Computed values

compound	system	functional	remark	thermochemical onset at 0 K [eV]
gas-phase dissociative electron attachment e⁻ + Hguan → guan⁻ + H	parent molecule: N,N'-diisopropyl-N'',N''-dimethylguanidine, guan: the neutral radical of the N,N'-diisopropyl-2-dimethylamidoguanidinato ligand	r2SCAN-D4//ωB97X-D3(BJ)	not checked against measurements	2.01
gas-phase dissociative electron attachment e⁻ + ZrCl2(NEtMe) → ZrCl2⁻ + NEtMe	-	ωB97M-V//ωB97X-D3(BJ)	not checked against measurements	2.52
the gas-phase dissociative ionization e⁻ + Rh(O)H2 → Rh(O)H + H⁺ + 2 e⁻	-	PBE0-D3(BJ)//ωB97X-D3(BJ)	not checked against measurements	16.03
dissociative ionization of gaseous BFCl into BF + Cl⁺ + 2 e⁻ by electron impact	-	B2GP-PLYP-D3(BJ)//ωB97X-D3(BJ)	not checked against measurements	15.78
gas-phase dissociative electron attachment e⁻ + SiMe3(OCH2CF3) → SiMe2(OCH2CF3) + CH3⁻	-	ωB97M-V//ωB97X-D3(BJ)	not checked against measurements	4.03
H⁻ + BH2·py channel in gas-phase DEA to the pyridine adduct BH3·py	py: pyridine	ωB97M-V//ωB97X-D3(BJ)	not checked against measurements	2.21
dissociative ionization of gaseous MgHCl into MgH + Cl⁺ + 2 e⁻ by electron impact	-	PBE0-D3(BJ)//ωB97X-D3(BJ)	not checked against measurements	17.72
dissociative ionization of gaseous RhF2 into RhF + F⁺ + 2 e⁻ by electron impact	-	ωB97M-V//ωB97X-D3(BJ)	not checked against measurements	21.74